DFT results

compound; space group; method; room-temperature resistivity [μΩ cm]
Nb-Ti-Mo compound Nb₂TiMo; C2/m; r2SCAN; 23.8
YAu₂Si₂ (yttrium gold silicide); I4/mmm; r2SCAN; 18.6